Simulation summary

| Formula | Symmetry | System | Theory | Remark | Energy of substitution [eV] |
|---|---|---|---|---|---|
| CaAg4Al6 | P-6m2, No. 187 | Cu_Ag (9-fold site), 1 in 12 | PBEsol | - | -0.53 |
| Ru7B3 | P63mc | Pt substituting for Ru (site 1 of 3), 1 in 28 | HSE06 | - | 0.23 |
| SeO2 | Pmc2_1, No. 26 | Al_Se (site 2 of 2), 1 in 8 | PET-OMat-S (machine-learned potential) | doubtful: it includes the strain energy of another functional's geometry | -3.59 |
| AuCuTeSe3 | P2_1/m, No. 11 | Nb_Te, 1 in 4 | SCAN+rVV10 | doubtful: it includes the strain energy of another functional's geometry | 2.04 |
| Sn3Te2S2 | P-1, No. 2 | Bi_Te, 1 in 10 | rev-vdW-DF2 | doubtful: it includes the strain energy of another functional's geometry | 0.68 |
| Ag2HgSnS2Te2 | C2, No. 5 | As_S, 1 in 8 | HSE06 | doubtful: it includes the strain energy of another functional's geometry | 1.28 |
| TiPdSi | Pnma, No. 62 | Pt_Pd, 1 in 8 | r2SCAN | - | -0.62 |
| ordered Mg2.5Zn0.5N2 | Pmmn, No. 59 | As_N (6-fold site), 1 in 16 | SCAN | doubtful: it includes the strain energy of another functional's geometry | 1.92 |
| IrPd3Al4 | R3, No. 146 | Ag_Ir, 1 in 4 | HSE06 | - | 1.47 |
| In2GaSe3 | C2/m, No. 12 | Hg_In (next to 1 In and 3 Se), 1 in 12 | rVV10 | - | 1.24 |
| HfGeO4 | P4/nbm, No. 125 | Y_Hf, 1 in 8 | LDA | doubtful: it includes the strain energy of another functional's geometry | 2.26 |
| SrPtIn | P31m, No. 157 | Pb_In, 1 in 9 | OFR2 | doubtful: it includes the strain energy of another functional's geometry | 0.23 |
| Hf2Si | I4/mcm | Pd substituting for Si, 1 in 8 | optB86b-vdW | doubtful: it includes the strain energy of another functional's geometry | 1.43 |
| ordered PbS0.125Se0.375Te0.5 | R-3m, No. 166 | Cl_Se, 1 in 6 | r2SCAN+SOC | doubtful: it includes the strain energy of another functional's geometry | -0.57 |
| Hf3Cu2Al7 | C2/m, No. 12 | Mn_Cu, 1 in 6 | BEEF-vdW | doubtful: it includes the strain energy of another functional's geometry | -0.16 |
| tetragonal perovskite BaTiO3 | - | Sc_Ba, 1 in 8 | r2SCAN+SOC | doubtful: it includes the strain energy of another functional's geometry | 0.67 |